Computed values

Q: What does RPBE//rev-vdW-DF2 give for the SiF* + H* -> HF* + Si* step on the Rh(111) slab?
A: The activation energy Ea (reference: reactants adsorbed separately) is 2.31 eV.

Q: What does r2SCAN+rVV10//rev-vdW-DF2 give for the elementary step MoO2NCl* + H* → MoO2N* + HCl* on β-Mo2N(001) with mixed Mo/N termination (remark: the same calculation in rev-vdW-DF2 missed its lab check; the program warned about an electronic state; only an estimate, as no saddle converged)?
A: The activation energy Ea (reference: reactants adsorbed separately) is 1.96 eV.

Q: What does r2SCAN+rVV10//rev-vdW-DF2 give for hydrogen abstraction from HCOOH* by acac*, yielding HCOO* and Hacac*, on Mo(110) (Hacac: acetylacetone (enol), acac: acetylacetonate) (remark: the same calculation in rev-vdW-DF2 missed its lab check)?
A: The activation energy Ea (reference: reactants adsorbed separately) is 0.50 eV.

Q: What does RPBE//rev-vdW-DF2 give for the elementary step RuF2* + H* → RuF* + HF* on Ru(0001) (remark: a lower path, on which other bonds change too, may exist)?
A: The activation energy Ea (reference: reactants adsorbed separately) is 1.08 eV.

Q: What does optB88-vdW//rev-vdW-DF2 give for the reaction CH3CH2C(O)CHCCC* + O* → CH3CHC(O)CHCCC* + OH* on Ir(211) (remark: the same calculation in rev-vdW-DF2 missed its lab check)?
A: The activation energy Ea (reference: reactants adsorbed separately) is 1.63 eV.

Task: estimate the RPBE//rev-vdW-DF2 result for CoH* + H* -> Co* + H2* on cobalt(0001) (remark: probably too high; only an estimate, as no saddle converged).
Answer: activation energy Ea (reference: reactants adsorbed separately) 0.80 eV

Q: What does optB88-vdW//rev-vdW-DF2 give for I* + SiH4* → HI* + SiH3* on Si-terminated tetragonal MoSi2(112) (remark: the same calculation in rev-vdW-DF2 missed its lab check)?
A: The activation energy Ea (reference: reactants adsorbed separately) is 1.21 eV.

Q: What does r2SCAN+rVV10//rev-vdW-DF2 give for the reaction MoCp2* + H* → Mo(Cp)* + CpH* on Si-terminated Mo3Si(110) (remark: the same calculation in rev-vdW-DF2 missed its lab check; the saddle is only one stage's, and another may be higher; DFT didn't follow the whole path)?
A: The activation energy Ea (reference: reactants adsorbed separately) is 0.81 eV.

Q: What does RPBE//rev-vdW-DF2 give for Al(N(CH3)2)2* + TiF4* → Al(N(CH3)2)2F* + TiF3* on the Al-terminated Al3Ti(110) surface?
A: The activation energy Ea (reference: reactants adsorbed separately) is 0.66 eV.

Task: estimate the RPBE//rev-vdW-DF2 result for the Ta(CH3)3Cl2* + AlH3* → Ta(CH3)3Cl* + AlH3Cl* step on the (110) surface of Al3Ta with Al termination (remark: an adsorbed state has a lower form, perhaps behind a barrier; a lower path, on which other bonds change too, may exist).
Answer: activation energy Ea (reference: reactants adsorbed separately) 1.46 eV

Q: What does r2SCAN+rVV10//rev-vdW-DF2 give for the reaction ScCp2* + AlH(CH3)2Cl* → Sc(CH3)Cp2* + AlH(CH3)Cl* on Al/Sc-terminated Al3Sc(111) (remark: the same calculation in rev-vdW-DF2 missed its lab check; only an estimate, as no saddle converged)?
A: The activation energy Ea (reference: reactants adsorbed separately) is 1.12 eV.